r2SCAN+rVV10 gives PtAg(10-11) in R-3m, no. 166 (9.6 Å film) (remark: doubtful: it includes the strain energy of another functional's geometry) a surface energy γ of 1.7 J/m^2.
PET-OMAD-S (machine-learned potential) predicts that Hf2Mo3Ge4 in P21/c has a Voigt–Reuss–Hill shear modulus of 73.41 GPa, a Hill Young's modulus EH of 192.7 GPa, a polycrystalline Poisson's ratio ν (Hill average) of 0.312, a polycrystalline longitudinal elastic wave velocity vl of 5.018 km s⁻¹, a speed of sound (shear waves, polycrystal) of 2.622 km s⁻¹ and an elastic Debye temperature θD of 345.4 K.
r²SCAN predicts that a neutral W vacancy in TaW2 in I4/mmm (27-atom cell) has an avg. 1NN radial relaxation around the defect (+ outward, − inward) of -0.056 Å and a largest host-atom relaxation distance of 0.074 Å.
PBEsol gives ScZr2Rh4Zn in R-3m, no. 166 a lowest zone-centre optic mode frequency (negative when imaginary) of 87.87 cm-1.
r2SCAN+D3(BJ) gives a Te_Br center (site 1 of 2) in SbBrCl3 in P1, no. 1 (1 in 6) a calculated max. energy gap near EF of 1.481 eV and a calculated E_LUMO − E_HOMO of 1.145 eV.
DD-PBE0 predicts that a H_i^{0} center in lithium hexafluorohafnate in P-31m, no. 162 (27-atom cell) has a net μ_spin per cell of 1 Bohr magnetons.
HISS predicts that Sr2Pt5Ag5 in Pmmm, no. 47 has a D(E) averaged from about 0.4 eV below to about 0.4 eV above EF of 0.255 states/eV per atom.
LDA gives Nb4GeC2Sb(11-20) in P-6m2, no. 187 (8.2 Å film) (remark: doubtful: it includes the strain energy of another functional's geometry) a surface energy γ of 2.5 J/m^2.
rVV10 predicts that Hf2Zr2Zn2In5 in Pm, no. 6 has a D(E) averaged from about 0.4 eV below to about 0.4 eV above EF of 0.460 states/eV per atom.
GFN1-xTB (tight binding) gives a Li_Ti center (3-fold site) in ε-titanium(II) oxide (1 in 18) a D(E) averaged from about 0.4 eV below to about 0.4 eV above EF of 1.048 states/eV per atom.
r²SCAN gives a neutral In vacancy (site 2 of 2) in In2GaN3 in P31m (36-atom cell, from the pure elements) an E_form of 5.9 eV.
HISS gives Au6In3Sb2(001) in P21/c, no. 14 (9.8 Å film) (remark: doubtful: it includes the strain energy of another functional's geometry) a surface energy γ of 0.4 J/m^2.
HSE06 predicts that TiTaCN(11-20) in R3m, no. 160 (7.7 Å film) has a calculated bandgap energy of 0.0 eV.
r2SCAN+rVV10 predicts that a freestanding sheet of MnTeMoO6 in P21212, no. 18 (2 layers) (remark: not the ground state) has a mean nearest-neighbour (NN) spacing of 1.850 Å, a thickness between the outermost atoms of 16.51 Å and a mean layer spacing of 8.891 Å.
HSE06 predicts that a V_Au^{0} center in Mg4RhPd2Au in R-3m, no. 166 (32-atom cell, from the pure elements) (remark: doubtful: it includes the strain energy of another functional's geometry) has an E_form of 1.2 eV.
r²SCAN gives In7PbO12 in P1 (middle pair) a minimum Pb–Pb separation of 3.990 Å.
MGGAC gives Ti2GaC MAX phase(11-20) (7.6 Å film) a work function φ of 3.1 eV.
MGGAC predicts that a P_C center (site 3 of 8) in ordered Ta0.5Nb0.5C in R3m, no. 160 (12.5% P) has a D(E) averaged from about 0.4 eV below to about 0.4 eV above EF of 0.346 states/eV per atom.
AM05 gives Ca2GeS4 in Fddd, no. 70 (remark: doubtful: it includes the strain energy of another functional's geometry) a ΔHf of -1.3 eV/atom.
PBEsol gives an As_Se center (next to 3 Cd and 1 Zn) in Cd2ZnSe3 in P31m, no. 157 (1 in 18) an energy of substitution of 2.0 eV.
LDA predicts that In3B2PAs4 in Imm2, no. 44 has a D(E) averaged from about 0.2 eV below to about 0.2 eV above EF of 0.054 states/eV per atom.
MACE-MPA-0 (machine-learned potential) gives a Nb_Co center in cubic Laves phase TaCo2 (1 in 16) an energy of substitution of 0.7 eV.
PET-OMat-S (machine-learned potential) predicts that a Sb_Cd center (site 1 of 2) in Cd2Zn2S3Se in R3m, no. 160 (1 in 8) (remark: doubtful: the cell's symmetry or starting geometry may have kept it from a lower structure) has an energy of substitution of 2.4 eV.
optPBE-vdW gives YScAsTe(11-20) in R3m, no. 160 (6.0 Å film) a work function φ of 3.8 eV.